compound & system & theory & result \\
\hline
first intermediate in the aqueous cleavage of the Si-O bond of SiF3-OGe(OH)3 (a cluster model of SiGe's oxide) by HF2⁻ & 3 further explicit waters, etchant at 1 mol/L, associative path; at this point: adduct & B3LYP-D4/C-PCM & length of the Si–O bond to the leaving group 1.651 Å \\
gas-phase conversion of SiH₂Cl₂ to SiH₂ClOCH₃ via protonolysis by CH₃OH with release of HCl & - & ωB97X-D3(BJ) & length of the newly formed Si–O bond in the first product 1.63 Å; Mayer's bond order for the new silicon-oxygen bond in the first-listed product 1.20; net atomic charge of Si in the first product by Hirshfeld partitioning 0.41 e; distance between the newly bonded H and Cl atoms in the second product 1.28 Å; MBO(H–Cl) for the new bond in the second product 0.99 \\
TS2 structure on the Si–O cleavage pathway of Si(OH)₃-OSi(OH)₃ (a molecular model of SiO₂) reacting with H₃PO₄ in water & 3 further explicit waters, etchant at 1 mol/L, associative path; at this point: H transfer & B3LYP-D4/C-PCM & length of the Si–O bond to the leaving group 1.874 Å; magnitude of the imaginary vibrational frequency 527 cm^-1 \\
the transition state of the gas-phase ligand exchange Ir(acac)(CO)2 + SiH(CH3)3 → IrH(CO)2 + Si(CH3)3(OC(CH3)(CHC(CH3)(O))) & singlet path, step 2 of 2; acac: acetylacetonate & ωB97X-D3(BJ) & distance between the Si and O atoms that become bonded in the reaction 1.87 Å; Mayer bond order for the silicon–oxygen bond established in the course of the reaction 0.62 \\
intermediate in the aqueous cleavage of the Si-O bond of Si(OH)3-OSi(OH)3 (a cluster model of SiO2) by water (helped by NH3) & 3 further explicit waters, etchant at 1 mol/L, associative path; at this point: adduct & B3LYP-D4/C-PCM & length of the Si–O bond to the leaving group 1.679 Å \\
IM2 (aqueous Si–O cleavage by HF₂⁻, Si(OSiH₃)₂F-OSiH₃ cluster model of SiO₂) & 3 further explicit waters, etchant at 1 mol/L, associative path; at this point: adduct & B3LYP-D4/C-PCM & length of the Si–O bond to the leaving group 1.925 Å \\
first transition state in the aqueous cleavage of the Si-O bond of Si(CH3)3-OSi(OH)3 (a cluster model of a silylated oxide or low-k film) by HO2⁻ (keeping its O-O bond) & 3 further explicit waters, etchant at 1 mol/L, associative path; at this point: Si-O forms & B3LYP-D4/C-PCM & length of the Si–O bond to the leaving group 1.766 Å; magnitude of the imaginary vibrational frequency 66 cm^-1; internuclear distance of the nascent Si–O bond 2.311 Å; angle of the bond being formed to the leaving-group bond 172 degrees \\
the second intermediate in the aqueous cleavage of the Si-O bond of Si(OH)F2-OSiH3 (a cluster model of SiO2) by H2O2 (keeping its O-O bond) & 3 further explicit waters, etchant at 1 mol/L, associative path; at this point: adduct & B3LYP-D4/C-PCM & length of the Si–O bond to the leaving group 1.867 Å \\
first intermediate in the aqueous cleavage of the Si-O bond of Si(OSi(OH)3)2F-OSi(OH)3 (a cluster model of SiO2) by HF & 3 further explicit waters, etchant at 1 mol/L, associative path; at this point: adduct & B3LYP-D4/C-PCM & length of the Si–O bond to the leaving group 1.673 Å \\
second transition state in the aqueous cleavage of the Si-O bond of SiF3-OSi(OSiH3)3 (a cluster model of SiO2) by acid hydrolysis with H3O⁺ & 3 further explicit waters, etchant at 1 mol/L, associative path; at this point: H transfer & B3LYP-D4/C-PCM & length of the Si–O bond to the leaving group 1.642 Å; magnitude of the imaginary vibrational frequency 536 cm^-1 \\
the fourth transition state in the aqueous cleavage of the Si-O bond of SiF3-OSiH3 (a cluster model of SiO2) by H2F3⁻ & 3 further explicit waters, etchant at 1 mol/L, associative path; at this point: Si-O breaks & B3LYP-D4/C-PCM & length of the Si–O bond to the leaving group 3.066 Å; magnitude of the imaginary vibrational frequency 53 cm^-1 \\
second transition state in the aqueous cleavage of the Si-O bond of Si(CH3)3-OSi(OH)3 (a cluster model of a silylated oxide or low-k film) by NH2O⁻ & 3 further explicit waters, etchant at 1 mol/L, associative path; at this point: Si-O breaks & B3LYP-D4/C-PCM & length of the Si–O bond to the leaving group 2.276 Å; magnitude of the imaginary vibrational frequency 70 cm^-1 \\
the first transition state in the aqueous cleavage of the Si-O bond of Si(OH)2F-OSi(OH)3 (a cluster model of SiO2) by HF2⁻ & 3 further explicit waters, etchant at 1 mol/L, associative path; at this point: Si-F forms and H transfer & B3LYP-D4/C-PCM & length of the Si–O bond to the leaving group 1.619 Å; magnitude of the imaginary vibrational frequency 195 cm^-1; internuclear distance of the nascent Si–F bond 2.243 Å; angle of the bond being formed to the leaving-group bond 85 degrees \\
first intermediate in the aqueous cleavage of the Si-O bond of Si(C3H7)(OH)2-OSiH3 (a cluster model of a low-k film or a silane's monolayer) by HF with H3O⁺ & 3 further explicit waters, etchant at 1 mol/L, its parts already together, associative path; at this point: adduct & B3LYP-D4/C-PCM & length of the Si–O bond to the leaving group 1.653 Å; new-bond length d(Si–F) 1.709 Å; angle subtended at the central atom by the added group and the leaving group 94 degrees \\
IM2 (aqueous Si–O cleavage by HF₂⁻, Si(OH)F₂-OSiH₃ cluster model of SiO₂) & 3 further explicit waters, etchant at 1 mol/L, associative path; at this point: adduct & B3LYP-D4/C-PCM & length of the Si–O bond to the leaving group 1.796 Å \\
first transition state in SiO₂ etching by aqueous H₃PO₄ with H₃O⁺, modeled as Si-O bond breaking in the Si(OH)₃-OSiH₃ cluster & 3 further explicit waters, etchant at 1 mol/L, its parts already together, associative path; at this point: Si-O forms and 2 H transfers & B3LYP-D4/C-PCM & length of the Si–O bond to the leaving group 1.627 Å; magnitude of the imaginary vibrational frequency 146 cm^-1; internuclear distance of the nascent Si–O bond 2.149 Å; angle of the bond being formed to the leaving-group bond 86 degrees \\